Simulation summary

compound  case  theory  remark  result
disordered RuO2 layer on Ru(0001), with 3.8 OH per nm² (a model of ruthenium's native oxide)  tetrakis(dimethylamido)hafnium adsorbed on a full inhibitor layer of bis(dimethylamino)dimethylsilane (bound by SiMe2(NMe2)2 + H* → SiC4H12N* + C2H7N; 1.9 per nm²), 1.57 nm² cell  r2SCAN+rVV10  not checked against measurements; a surface atom is drawn up, over an unknown barrier; includes a rearrangement of the surface; one patch of a glass that a learned potential made  molecular adsorption energy (negative if bound) -1.13 eV
bare (110) face of tungsten  reaction C11H26NSi* + H2O → C11H27NOSi + H* at a full inhibitor layer of (dimethylamino)dimethyl(octyl)silane (bound by SiMe2(nOct)(NMe2) → SiC11H26N* + CH3*; 1.3 per nm²), 1.48 nm² supercell  optB88-vdW//r2SCAN+rVV10  r2SCAN+rVV10 missed its lab check on layers' densities and losses; the reference surface relaxed to a lower form  ΔEr for forming the adsorbed products from the non-interacting reactants -1.00 eV; energy of the separated products relative to the separated reactants 1.14 eV; energy cost of desorbing the volatile by-product 2.15 eV